Simulation summary

Compound	Symmetry	System	Theory	Remark	Result
orthorhombic Y$_{3}$CBi(010) slab	Cmcm	-	r2SCAN	-	workfunction 4.29 eV
orthorhombic Sc$_{5}$Rh$_{2}$In$_{4}$	Pbam	-	r2SCAN	-	mean imaginary relative permittivity ε″ due to interband transitions in the 800–2500 nm range 35.4; volume-normalized absorption cross-section of a small spherical particle in water, averaged over λ = 700–1350 nm 6.3 μm² per μm³; volume-normalized absorption cross-section of a small spherical particle in water, averaged over λ = 400–700 nm 15.6 μm² per μm³
monoclinic Na$_{2}$TeO$_{3}$	P2$_{1}$/c	-	HSE06	-	calculated minimum direct energy gap 4.60 eV; calculated E$_{g}$ (with SOC) 4.51 eV; mass per unit volume 4.18 g cm⁻³; E$_{compound}$ − E$_{competing}$ phases -61 meV per atom
tetragonal Ba$_{2}$ThTiO$_{6}$	P4/mmm	-	HSE06	-	calculated minimum direct energy gap 3.87 eV
rhombohedral Al$_{2}$(CN$_{2}$)$_{3}$	R-3c	-	BSE on r²SCAN	-	C K-edge XLD 11.70 Mb; E$_{CBM}$ − E$_{peak}$ for the first C K-edge XANES peak (BSE) 3.3 eV
Ba2Al	C2/m	-	optB86b-vdW	-	ΔE$_{f}$ -0.11 eV per atom
NdScO3	Pnma	temperature: 300, grain: 20, mass of: Sc, mass: 69.7	Boltzmann equation in the hybrid HSE06, with Sc's mass set to 69.7	-	off-diagonal share of the phonon thermal conductivity at 300 K in an HSE06 BTE calculation with the mass of one atomic species changed 8.45 %; 4ph share of the total scattering rate of heat-carrying phonons at 300 K (HSE06 phonon BTE, mass substitution on one element) 10.9 %; phonon mean free path at 50% cumulative lattice thermal conductivity at 300 K (BTE, HSE06, one element's mass changed) 65.6 nm; κ$_{lat}$(300 K) along the a axis from the BTE with HSE06 force constants and mass substitution on one element 4.56 W/m·K; HSE06 phonon thermal conductivity in the b direction at 300 K from Boltzmann transport theory with one element's mass artificially altered 4.74 W/m·K; κ$_{ph}$ parallel to c at 300 K from the Peierls–Boltzmann equation at the HSE06 level, with one element assigned a different mass 5.24 W/m·K
SrV3O8	C2/c	-	r²SCAN+U	-	incompressibility 67 GPa
tetragonal Sr$_{2}$Ca$_{2}$As$_{2}$O	I4/mmm	-	Boltzmann equation in r²SCAN+rVV10	-	fractional contribution of intermode tunnelling to κ$_{ph}$ at T = 300 K from the phonon Boltzmann equation in r2SCAN 3.09 %; κ$_{L}$,max/κ$_{L}$,min at 300 K (r2SCAN, BTE) 1.41; lattice thermal conductivity along the least conductive direction at 300 K (BTE, r2SCAN) 3.34 W/m·K; mean relative phonon linewidth at 300 K (dispersion-corrected r2SCAN) 1.5 %; direction-averaged lattice thermal conductivity κ$_{L}$ at 300 K from dispersion-corrected r2SCAN 4.25 W/m·K
tetragonal ordered Mg$_{0.5}$Hg$_{0.5}$S	P-4m2	-	r2SCAN	-	ΔE$_{f}$ -0.92 eV per atom
Ag2Cr2O7	P-1	-	Boltzmann equation in the hybrid HSE06	relaxed again to an a axis 26% longer than its try's	mean relative phonon linewidth at 300 K (BTE, HSE06) 30.82 %
stannite Cu2CdSiTe4	I-42m	-	strained cells' levels (r²SCAN, without spin-orbit coupling)	-	electron deformation potential 4.5 eV
tetragonal ErCoC	P4$_{2}$/mmc	wavelength: 633, thickness: 10	PBEsol	-	smallest principal value of ħω_p 2.02 eV; plasma frequency anisotropy ω$_{p}$,mid/ω$_{p}$,max along the principal axes 1; reflectivity at 633 nm 47 %; plasmonic figure of merit −ε′/ε″ at 633 nm 0.00; color coordinate L* 76; colour coordinate a* -3
monoclinic Sr$_{2}$Ge$_{3}$O$_{8}$	C2/m	-	r²SCAN+rVV10	-	mass per unit volume 5.32 g cm⁻³; E$_{compound}$ − E$_{competing}$ phases 40 meV per atom; cohesion energy 5.37 eV per atom
rhombohedral CaHgO$_{2}$	R-3m	-	r2SCAN	-	r2SCAN-calculated ε$_{inf}$ 3.92
orthorhombic SrYGa$_{3}$O$_{7}$	Cmm2	-	HSE06	-	calculated E$_{g}$ 5.00 eV
La2O(CN2)2	C2/c	-	Boltzmann equation in r²SCAN	-	fractional contribution of intermode tunnelling to κ$_{ph}$ at T = 300 K from the phonon Boltzmann equation in r2SCAN 8.16 %; κ$_{L}$,max/κ$_{L}$,min at 300 K (r2SCAN, BTE) 1.11; lattice thermal conductivity along the least conductive direction at 300 K (BTE, r2SCAN) 3.37 W/m·K; mean fractional phonon linewidth at T = 300 K from r²SCAN Boltzmann transport calculations 2.54 %; directionally averaged lattice contribution to the thermal conductivity at 300 K (DFT, r2SCAN) 3.53 W/m·K
monoclinic K$_{2}$Cr$_{3}$Te$_{6}$	C2/m	-	r²SCAN+rVV10	-	mean atomic volume 30.5 Å3/atom
Cu6TaNbTe8	P-4m2	-	r²SCAN+rVV10	-	net magnetic moment μ 0.00 μ_B/atom
hexagonal LiBC	P6$_{3}$/mmc	-	strained cells' stresses (r²SCAN+rVV10)	-	AMSET input longitudinal modulus 349 GPa
trigonal SnH$_{6}$S$_{2}$Cl$_{6}$	P321	-	HSE06	-	calculated E$_{g}$ 4.21 eV
α-NaVO$_{3}$	-	-	Boltzmann equation in r²SCAN	-	fractional contribution of intermode tunnelling to κ$_{ph}$ at T = 300 K from the phonon Boltzmann equation in r2SCAN 33.05 %; κ$_{L}$,max/κ$_{L}$,min at 300 K (r2SCAN, BTE) 2.71; lowest directional κ$_{L}$ at 300 K (r2SCAN) 0.98 W/m·K; mean fractional phonon linewidth at T = 300 K from r²SCAN Boltzmann transport calculations 7.73 %; κ$_{l}$,avg (300 K, phonon BTE, r2SCAN) 1.55 W/m·K
orthorhombic Zr$_{3}$SiO	Cmcm	-	r2SCAN	-	300 K resistivity of 8-nm-wide square nanowires from r2SCAN, corrected for spin-orbit interaction where applicable 40.3 μΩ-cm; electron Drude lifetime τ$_{D}$ at T = 300 K from r2SCAN, with spin–orbit correction if any 15.8 fs; ρ$_{ph}$(77 K) from Ziman's formula (r2SCAN, with any SOC correction) 3.57 μΩ-cm; bare plasma frequency from the r2SCAN functional, after any correction for spin-orbit effects 3.02 eV; (1/ρ)(dρ/dT) of the phonon-limited resistivity at 300 K in r2SCAN with any SOC correction 0.400 % per K; resistivity anisotropy ρ$_{max}$/ρ$_{min}$ (r2SCAN, with any spin-orbit correction) 3.61
orthorhombic ZnAlON	Pmc2$_{1}$	-	r²SCAN+rVV10	-	mass per unit volume 4.63 g cm⁻³; E$_{compound}$ − E$_{competing}$ phases -3 meV per atom; cohesion energy 5.00 eV per atom